Computed values

With r2SCAN meta-GGA, we obtain for triclinic SiO2 in P1 a theoretical bandgap of 6.39 eV. In experiments on SiO2 (amorphous), the band gap is 8.9 eV (approximate).
Calculations on K3Y3USe8 in R-3m with r²SCAN+rVV10 yield an electron occupation of the 4p subshell per selenium atom of 4.8 and a mean energy of the filled selenium 4p states measured from the valence band edge of -2.29 eV.
Calculations on monoclinic U3NpOs2 in Cm with r2SCAN meta-GGA yield a magnetic moment per atom of 0.00 μB per atom.
With r2SCAN meta-GGA, we obtain for tetragonal Ti3Ni2Zn in P4/mmm a mean atomic volume of 14.1 Å³/atom.
With r²SCAN shifted to the HSE06 gap, we obtain for orthorhombic Rb5SbO4F2 in Amm2 a RI (long-wavelength limit) of 1.56, an ion-clamped dielectric constant of 2.44, a real part of the complex refractive index at 589 nm of 1.58, a long-wavelength birefringence of 0.001, a refractive-index anisotropy at 589 nm of 0.001 and an Abbe coefficient of 41.
With r2SCAN meta-GGA, we obtain for Ca2RuAl3 in P63/mmc a mean interband ε″ (800–2500 nm) of 31.
Calculations on K2Tl2S3 in C2/m with r²SCAN+rVV10 yield a distance to the convex hull of 80 meV/atom, an E_coh of 3.02 eV atom⁻¹, a mass density of 4.33 g/cm3 and a formation energy with SOC of -0.748 eV atom⁻¹.
With r2SCAN meta-GGA, we obtain for NdPt3B in P4mm a mean Bader basin volume V_Bader of Nd of 16.7 Å^3, a mean Bader basin volume V_Bader of Pt of 19.5 Å^3 and a mean Bader basin volume V_Bader of B of 6.9 Å^3.
With r2SCAN meta-GGA, we obtain for tetragonal LaNiGa6 in P4/mmm an electron occupation of the 5d subshell per lanthanum atom of 2.2, an occupied La 5d band center relative to the Fermi level of -2.80 eV, an electron occupation of the 4f subshell per lanthanum atom of 0.2, an occupied La 4f band center relative to the Fermi level of -1.44 eV, an electron occupation of the 3d subshell per nickel atom of 8.9 and an occupied Ni 3d band center relative to the Fermi level of -2.16 eV.
Calculations on Np3Te4 in I-43d with r²SCAN+rVV10 yield a dNN(Np–Te) of 3.18 Å.
With r2SCAN meta-GGA, we obtain for monoclinic Sr2IrGa2 in C2/m a ΔHf of -0.54 eV atom⁻¹.
With r2SCAN meta-GGA, we obtain for tetragonal Hf4Rh3Cu in I4/mmm a main component Vzz of the EFG tensor at Hf of -2.21 ×10²¹ V/m², a (Vxx − Vyy)/Vzz at the Hf site of 0.62, a modulus of the hafnium nuclear quadrupole coupling e²Qq/h of 180 MHz, a max. NQR freq. (Hf) of 37.0 MHz, a main component Vzz of the EFG tensor at Cu of -0.72 ×10²¹ V/m² and a (Vxx − Vyy)/Vzz at the Cu site of 0.00.
With r²SCAN shifted to the HSE06 gap+SOC, we obtain for rhombohedral RaPb2(CO3)2F2 in R-3m a threshold energy for direct absorption of 1 per micrometer of 5.03 eV, a theoretical absorption onset energy minus bandgap of 0.03 eV, a threshold energy for direct absorption of 10 per micrometer of 5.03 eV, a direct absorption coefficient at 589 nm of 0.00 per μm and a maximum theoretical PV efficiency for a 0.5-micrometer-thick absorber (direct absorption only) of 0.0 %.
Calculations on orthorhombic Li2CdCl4 in Imma with r2SCAN meta-GGA yield an electron density-of-states effective mass of 0.44 m_0, a NC (300 K) of 7.4e+18 cm^-3, a splitting between the lowest and second-lowest conduction bands of 0.46 eV, a hole effective mass mp* of 2.4 m_0, a mh* (DOS) of 2.4 m_0 and a 300 K effective density of valence-band states NV of 9.1e+19 cm^-3.
With r2SCAN meta-GGA, we obtain for monoclinic CuPtSe4 in P2/m an elastic tensor component C44 of 28.8 GPa, an elastic tensor component C55 of 22.3 GPa, an elastic tensor component C66 of 39.0 GPa, an elastic tensor component C15 of -2.1 GPa, an elastic tensor component C25 of -15.2 GPa and an elastic tensor component C35 of -9.9 GPa.
Calculations on orthorhombic Na2SiP2 in Ibam with r2SCAN meta-GGA yield a ΔHf of -0.53 eV atom⁻¹.